Computed values

Y₂CrO₆ (No. 15), positive charge carriers (holes) / r2SCAN + spin-orbit coupling / S (600 K, doping 1e+18 cm⁻³): 829 μV/K / S (600 K, doping 1e+19 cm⁻³): 630 μV/K / S (600 K, doping 1e+20 cm⁻³): 432 μV/K / S (600 K, doping 1e+21 cm⁻³): 234 μV/K
CsHSi2O5 (Pnma), holes / r2SCAN + spin-orbit coupling (remark: The holes are so heavy that they may hop rather than move in bands, which the calculation assumes) / S (600 K, doping 1e+18 cm⁻³): 805 μV/K / S (600 K, doping 1e+19 cm⁻³): 606 μV/K / S (600 K, doping 1e+20 cm⁻³): 408 μV/K / S (600 K, doping 1e+21 cm⁻³): 211 μV/K
trigonal tripotassium sodium diselenate, electrons as charge carriers / r2SCAN + spin-orbit coupling / S (600 K, doping 1e+18 cm⁻³): -510 μV/K / S (600 K, doping 1e+19 cm⁻³): -314 μV/K / S (600 K, doping 1e+20 cm⁻³): -137 μV/K
BaYCuTe₂S (No. 63), positive charge carriers (holes) / r2SCAN + spin-orbit coupling (remark: The undoped crystal's own electrons and holes change the coefficient by 10 μV/K or more up to 10¹⁹ per cm³ at 900 K, and the second set's often at heavier doping and lower temperature too. Those values hang on the gap, and on giving electrons and holes the same relaxation time. r2SCAN usually makes a gap too narrow. HSE06 gives these bands a gap of 1.06 eV) / S (600 K, doping 1e+18 cm⁻³): 544 μV/K / S (600 K, doping 1e+19 cm⁻³): 354 μV/K / S (600 K, doping 1e+20 cm⁻³): 184 μV/K / S (600 K, doping 1e+21 cm⁻³): 72 μV/K
germanium(II) sulfide (No. 11), positive charge carriers (holes) / r2SCAN + spin-orbit coupling (remark: The undoped crystal's own electrons and holes change the coefficient by 10 μV/K or more up to 10¹⁹ per cm³ at 600 K and up to 10¹⁹ at 900 K, and the second set's often at heavier doping and lower temperature too. Those values hang on the gap, and on giving electrons and holes the same relaxation time. r2SCAN usually makes a gap too narrow. HSE06 gives these bands a gap of 0.47 eV) / S (600 K, doping 1e+18 cm⁻³): 99 μV/K / S (600 K, doping 1e+19 cm⁻³): 263 μV/K / S (600 K, doping 1e+20 cm⁻³): 132 μV/K / S (600 K, doping 1e+21 cm⁻³): 102 μV/K
Rh₃InPbS₂ (No. 166), positive charge carriers (holes) / HSE06 + spin-orbit coupling / S (600 K, doping 1e+18 cm⁻³): -20 μV/K / S (600 K, doping 1e+19 cm⁻³): -20 μV/K / S (600 K, doping 1e+20 cm⁻³): -17 μV/K / S (600 K, doping 1e+21 cm⁻³): 28 μV/K
CdAlSbSe (R3m), electrons / HSE06 + spin-orbit coupling / S (600 K, doping 1e+18 cm⁻³): -332 μV/K / S (600 K, doping 1e+19 cm⁻³): -153 μV/K / S (600 K, doping 1e+20 cm⁻³): -48 μV/K
SrYO(BO3) (Pnma), electrons / HSE06 + spin-orbit coupling / S (600 K, doping 1e+18 cm⁻³): -510 μV/K / S (600 K, doping 1e+19 cm⁻³): -314 μV/K / S (600 K, doping 1e+20 cm⁻³): -139 μV/K / S (600 K, doping 1e+21 cm⁻³): -52 μV/K
K2NiF4-type dicalcium germanate, electrons as charge carriers / HSE06 + spin-orbit coupling / S (600 K, doping 1e+18 cm⁻³): -475 μV/K / S (600 K, doping 1e+19 cm⁻³): -281 μV/K / S (600 K, doping 1e+20 cm⁻³): -113 μV/K
lithium aluminum molybdate (No. 2), electrons as charge carriers / r2SCAN + spin-orbit coupling (remark: The electrons are so heavy that they may hop rather than move in bands, which the calculation assumes) / S (600 K, doping 1e+18 cm⁻³): -800 μV/K / S (600 K, doping 1e+19 cm⁻³): -602 μV/K / S (600 K, doping 1e+20 cm⁻³): -404 μV/K / S (600 K, doping 1e+21 cm⁻³): -207 μV/K
cubic Rb₂KGaF₆, positive charge carriers (holes) / HSE06 + spin-orbit coupling (remark: The holes are so heavy that they may hop rather than move in bands, which the calculation assumes) / S (600 K, doping 1e+18 cm⁻³): 903 μV/K / S (600 K, doping 1e+19 cm⁻³): 705 μV/K / S (600 K, doping 1e+20 cm⁻³): 507 μV/K / S (600 K, doping 1e+21 cm⁻³): 308 μV/K
LuAl₃C₃ (No. 194), electrons as charge carriers / r2SCAN + spin-orbit coupling (remark: The undoped crystal's own electrons and holes change the coefficient by 10 μV/K or more up to 10¹⁹ per cm³ at 600 K and up to 10¹⁹ at 900 K, and the second set's often at heavier doping and lower temperature too. Those values hang on the gap, and on giving electrons and holes the same relaxation time. r2SCAN usually makes a gap too narrow. HSE06 gives these bands a gap of 0.70 eV) / S (600 K, doping 1e+18 cm⁻³): -140 μV/K / S (600 K, doping 1e+19 cm⁻³): -316 μV/K / S (600 K, doping 1e+20 cm⁻³): -183 μV/K / S (600 K, doping 1e+21 cm⁻³): -60 μV/K
barium metavanadate (No. 12), positive charge carriers (holes) / r2SCAN + spin-orbit coupling (remark: The holes are so heavy that they may hop rather than move in bands, which the calculation assumes) / S (600 K, doping 1e+18 cm⁻³): 872 μV/K / S (600 K, doping 1e+19 cm⁻³): 674 μV/K / S (600 K, doping 1e+20 cm⁻³): 476 μV/K / S (600 K, doping 1e+21 cm⁻³): 277 μV/K
C₇H₂Ag₂O₆ (No. 15), positive charge carriers (holes) / HSE06 + spin-orbit coupling / S (600 K, doping 1e+18 cm⁻³): 685 μV/K / S (600 K, doping 1e+19 cm⁻³): 486 μV/K / S (600 K, doping 1e+20 cm⁻³): 291 μV/K / S (600 K, doping 1e+21 cm⁻³): 117 μV/K
Sr4As2O (I4/mmm), holes / HSE06 + spin-orbit coupling / S (600 K, doping 1e+18 cm⁻³): 621 μV/K / S (600 K, doping 1e+19 cm⁻³): 423 μV/K / S (600 K, doping 1e+20 cm⁻³): 231 μV/K / S (600 K, doping 1e+21 cm⁻³): 89 μV/K
CaBO2(OH) (P21/c), holes / r2SCAN + spin-orbit coupling / S (600 K, doping 1e+18 cm⁻³): 798 μV/K / S (600 K, doping 1e+19 cm⁻³): 600 μV/K / S (600 K, doping 1e+20 cm⁻³): 402 μV/K / S (600 K, doping 1e+21 cm⁻³): 206 μV/K